Calculated properties

| crystal | symmetry | case | functional | remark | result |
|---|---|---|---|---|---|
| AlSeF₇ | Cc | - | DFT-r2SCAN | - | formation energy -2.67 eV per atom |
| Ti₂V₃P₅ | C222₁ | - | r2SCAN+rVV10 | - | average volume per atom 14.8 Å3/atom |
| Tl₈PbInTe₆ | I4/m | - | r2SCAN+rVV10 | - | average volume per atom 31.8 Å3/atom |
| ZrMoO₄ | I4₁/amd | - | r2SCAN+U | - | computed direct band gap 3.18 eV |
| Mo₇C₂ | I4/mmm | - | DFT-r2SCAN | - | net spin moment 0.00 Bohr magnetons per atom |
| InGeSb | C2/m | - | r2SCAN+rVV10 | - | net spin moment 0.00 Bohr magnetons per atom |
| Sr2MgIn2N4 | P21/m | - | DFT-r2SCAN | - | formation energy -0.56 eV per atom |
| AlBSF₄ | P2₁ | - | r2SCAN+rVV10 | - | average volume per atom 13.2 Å3/atom |
| GaC₃N₅ | P2/m | - | r2SCAN+rVV10 | - | formation energy -0.05 eV per atom |
| Pd₈AuAl₂ | C2/m | (010)-oriented surface | DFT-r2SCAN | - | workfunction 4.80 eV |
| NaMn₃AlO₈ | R3̄m | (022̄1)-oriented surface | DFT-r2SCAN | may be polar | E_surf 1.33 J m⁻² |
| BiSe₂ (bismuth diselenide) | C2/m | - | r2SCAN+rVV10 | - | mass density 6.75 g cm⁻³; decomposition energy ΔE_d (compound minus competing phases) 40 meV per atom; cohesive energy 2.98 eV per atom |